DFT results

| crystal | symmetry | case | functional | remark | calculated surface bandgap Eg [eV] |
|---|---|---|---|---|---|
| Zn4InGaO7 | P6_3/mmc, hexagonal | (0001) surface, terminated by a half layer of GaO, with O beneath | r2SCAN | - | 1.54 |
| LaGaOSe2 | Pca2_1, orthorhombic | (100) surface, terminated by a half layer of La2Se2, with Se beneath | r2SCAN | - | 2.07 |
| ScVO4 | Cmcm, orthorhombic | (112) surface, O-terminated, with O, O and VO beneath | r2SCAN | - | 2.79 |
| Cu2CdGeSe2S2 | Fmm2, orthorhombic | (010) surface, terminated by a half layer of Cu, with Se beneath | r2SCAN | - | 0.48 |
| LiAlCl4 | P2_1/c, monoclinic | (001) surface, terminated by 2 Cl, with Li beneath | r2SCAN | - | 6.40 |
| CuSbS3 | R-3, rhombohedral | (0001) surface, terminated by 3 S, with Cu beneath | r2SCAN+rVV10 | - | 0.29 |
| melilite-type Pr2Be2GeO7 | - | (100) surface, O-terminated, with Pr beneath | r2SCAN | 4f levels left out | 4.48 |
| thortveitite-type Ni2As2O7 | - | (010) surface, Ni-terminated, with 2 O beneath | r2SCAN+U | - | 3.02 |